Calculated properties

crystal	symmetry	functional	theoretical VBM–CBM gap [eV]
monoclinic NbSCl3	Cm	HSE	2.29